formula  symmetry  system  functional  remark  result
half-Heusler ScAuSn  -  +3% uniaxial strain parallel to [001]  GGA-PBEsol  without LO-TO splitting  highest Γ-point phonon frequency 207 cm-1
In2AlP3  P3m1  -1% equibiaxial strain in (11-20)  GGA-PBE  doubtful  mean high-frequency relative permittivity 9.927; direction-averaged n(0) 3.151